Calculated properties

At the RPBE//rev-vdW-DF2 level, the surface reaction Al(CH₃)₃I* + ZrI₃* → Al(CH₃)₂I* + Zr(CH₃)I₃* on Al-terminated D0_23-ZrAl₃(110) (remark: this method puts whole depositions too far uphill; an adsorbate has partly split) shows a reaction energy (each species adsorbed separately) of -0.25 eV. According to r2SCAN+rVV10//rev-vdW-DF2, Hf(CH₃O)(CH₃)* → Hf(CH₃O)* + CH₃* on Hf/N-terminated HfN(100) (remark: this method puts whole depositions too far uphill) has a reaction energy (each species adsorbed separately) of 0.89 eV.